Computed values

r2SCAN run on Cd1 Mg2 O8 Pt2 Zn1 (Imm2, No. 44), -0.5% [010] uniaxial strain finished: longest distance from Mg to its first shell of neighbours = 2.140 Å, mean transverse strain = 0.184 %
SCAN+rVV10 run on Ir1 Mg1 Zn1 (I4mm, No. 107) finished: density of states within about 0.2 eV of the Fermi level = 0.237 states/eV per atom, mean Fermi velocity = 7.839 10⁵ m/s
PBEsol run on NbCoPb (F-43m) finished: shear modulus (Hill average) = 67.44 GPa, Young's modulus (Hill average) = 177.5 GPa, elastic constant C11 = 291.1 GPa, elastic constant C12 = 96.19 GPa, elastic constant C44 = 52.50 GPa
vdW-DF3-opt2 run on Cu1 La2 Li1 Si2 (P-6m2, No. 187) finished: density of states within about 0.2 eV of the Fermi level = 0.209 states/eV per atom
r²SCAN0 run on In2 O6 Zn3 (R3m, No. 160), +3% isotropic strain within the (0001) plane finished: volume = 12.9 Å³/atom
r2SCAN run on ScP (P63/mmc) finished: density = 3.294 g/cm³, mean distance to the nearest neighbour = 2.663 Å, lattice constant a = 3.748 Å, lattice constant c = 12.59 Å, mean distance from the Sc site to its 6 nearest neighbours = 2.676 Å; vs expt.: ScP (NaCl type, Fm-3m): density 3.365 g/cm³ (powder, x-ray density)
r2SCAN run on ZnO (F-43m), -1.2% uniaxial strain along [001] finished: energy relative to the unstrained cell = 0.290 meV/atom, uniaxial stress, positive in tension = -0.642 GPa
PBEsol run on Bi4 O4 Se3 (Amm2, No. 38) (remark: doubtful) finished: hole mass (harmonic mean over directions) = 0.415 m_e